## Ca3CdO4 (space group R-3m, rhombohedral)
r2SCAN meta-GGA results
formation energy: -2.76 eV per atom

## ordered Cs0.5Rb0.5CaBi (space group P4mm, tetragonal)
PET-MAD-S 1.6 (machine-learned potential) results
formation energy: -0.92 eV per atom

## KHgN3O6 (space group R3)
MACE-MPA-0 (machine-learned potential) results
formation energy: -0.66 eV per atom

## ScGeNO2 (space group I212121, orthorhombic)
TM results
remark: doubtful: it includes the strain energy of another functional's geometry
formation energy: -1.85 eV per atom

## ordered InP0.5Sb0.5 (space group P3m1, trigonal)
PET-MAD-S 1.6 (machine-learned potential) results
formation energy: -0.24 eV per atom

## ordered AlP0.8Sb0.2 (space group R3m, rhombohedral)
r2SCAN meta-GGA results
formation energy: -0.59 eV per atom

## PtCoCu2Al6 (space group P3m1, trigonal)
PET-OMat-S (machine-learned potential) results
formation energy: -0.50 eV per atom

## Ag2Au6InSb (space group C2, monoclinic)
r2SCAN meta-GGA results
formation energy: -0.05 eV per atom

## CoNiPt2 (space group Pmmm), Pmmm order with 17% unlike pairs
PET-OMat-S (machine-learned potential) results
formation energy: -0.10 eV per atom

## MgNb2Pt9 (space group P4/mmm, tetragonal)
DFT-LDA results
remark: doubtful: it includes the strain energy of another functional's geometry
formation energy: -0.69 eV per atom

## Cs3SO4Br (space group P-43m, cubic)
DFT (PBEsol) results
formation energy: -1.80 eV per atom

## Cu2CdSnO4 (space group Imm2)
r2SCAN meta-GGA results
remark: not the ground state
formation energy: -0.86 eV per atom

## ScInS3 (space group Cmc21)
r2SCAN+D3(BJ) results
formation energy: -1.51 eV per atom

## TiMoSiC3 (space group P3m1)
DFT-LDA results
remark: doubtful: it includes the strain energy of another functional's geometry
formation energy: 0.11 eV per atom

## cesium cyanide (CsCN) (space group R3m, rhombohedral)
HSE06 hybrid DFT results
formation energy: -0.30 eV per atom
lab value: CsCN (Pm-3m): formation enthalpy -27 kcal/mol (298 K)

## BiPb2NbO6 (space group Amm2, orthorhombic)
MACE-MPA-0 (machine-learned potential) results
formation energy: -1.77 eV per atom

## Ga3AlN3P (space group Imm2), Cm order with 42% unlike pairs
DFT (PBEsol) results
formation energy: -0.50 eV per atom

## Ba4PtAu (space group C2/m, monoclinic)
SOGGA results
formation energy: -0.48 eV per atom

## ScFeC2 (space group Amm2, orthorhombic)
r2SCAN meta-GGA results
remark: doubtful
formation energy: -0.32 eV per atom

## TaRe2S2Se4 (space group P3m1, trigonal)
SevenNet-l3i5 (machine-learned potential) results
remark: doubtful: it includes the strain energy of another functional's geometry
formation energy: -0.40 eV per atom

## AlB4N2P3 (space group R3m, rhombohedral)
HSE06 hybrid DFT results
remark: doubtful: it includes the strain energy of another functional's geometry
formation energy: -0.22 eV per atom

## Cu5Sn (space group C2/m, monoclinic)
OFR2 results
remark: doubtful: it includes the strain energy of another functional's geometry
formation energy: 0.05 eV per atom

## 4H-silicon carbide (space group P63mc, hexagonal), P63mc symmetry prior to optimization
r2SCAN meta-GGA results
formation energy: -0.36 eV per atom
lab value: formation enthalpy -66.6 kJ/mol (4H)

## C2N2S3 (space group Pnma, orthorhombic)
DFT-LDA results
remark: doubtful: it includes the strain energy of another functional's geometry
formation energy: 0.39 eV per atom

## Ga3N2As (space group R32, rhombohedral)
DFT-LDA results
remark: doubtful: it includes the strain energy of another functional's geometry
formation energy: -0.05 eV per atom

## Al2B3As3Sb2 (space group Imm2, orthorhombic)
PET-OMat-S (machine-learned potential) results
formation energy: 0.18 eV per atom

## Pd5CuSn4 (space group P4/mmm)
PET-OMat-S (machine-learned potential) results
formation energy: -0.34 eV per atom

## Ca2MgO3 (space group P-3m1, trigonal)
DFT (PBEsol) results
formation energy: -2.92 eV per atom

## Fe3CoPtNi7 (space group Pmm2, orthorhombic)
HSE06 hybrid DFT results
remark: doubtful: it includes the strain energy of another functional's geometry
formation energy: -0.30 eV per atom

## GaAl4BP6 (space group Cm, monoclinic)
HSE06 hybrid DFT results
remark: doubtful: it includes the strain energy of another functional's geometry
formation energy: -0.52 eV per atom

## Ge6SSe4Te (space group P3m1)
PET-OMat-S (machine-learned potential) results
formation energy: -0.20 eV per atom

## Ti4AlGeC2 (space group P-6m2, hexagonal)
r2SCAN meta-GGA results
formation energy: -0.87 eV per atom